Calculated properties

With HSE06, we obtain for SrH4N2(110) surface in No. 141 (film thickness 5.8 Å) a surface energy of 0.32 J/m2.
Calculations on PdNbZr2(110) surface in No. 123 (film thickness 9.5 Å) with HSE06 (remark: doubtful: it includes the strain energy of another functional's geometry) yield a surface energy of 1.87 J/m2.